Simulation summary

aluminum phosphate (AlPO4) (I-4) by GW (G0W0@PBE) => theoretical smallest direct gap 8.970 eV